{"formula": "trigonal LiSn2P2", "sg": "P-3m1", "xc": "DFT-r2SCAN", "volume [Å³ per atom]": 22.7}
{"formula": "rhombohedral TlLaOSe", "sg": "R-3m", "xc": "DFT-r2SCAN", "volume [Å³ per atom]": 25.6}